DFT results

VPd4Cu (space group Pmmm) by DFT-r2SCAN → largest spin moment within a sphere 1.49 μB